Q: What does r2SCAN give for orthorhombic AuSi₂N₃ [No. 36] ((100)-plane biaxial strain: +2.4%)?
A: The unit-cell parameter a is 9.417 angstrom, the unit cell dimension b is 5.714 angstrom, the c is 5.127 angstrom, the density is 7.106 g cm⁻³, the avg. NN distance r_NN is 1.825 angstrom and the d_min(Si–first shell) is 1.754 angstrom.